Computed values

crystal  case  theory  manganese Bader net charge at a total defect charge of +2 [e]  manganese Bader net charge at a total defect charge of +1 [e]
rhombohedral AlF3  manganese interstitial  r2SCAN  1.66  0.98